First-principles data

compound	symmetry	case	method	lowest optical phonon at the zone centre (negative if imaginary) [cm⁻¹]
hexagonal BiLi3	P6_3/mmc, No. 194	+2.4% uniaxial strain along [11-20], other dimensions held	vdW-DF-C09	35.59
PbCdSeTe	R3m	-	PET-OMat-S (machine-learned potential)	43.45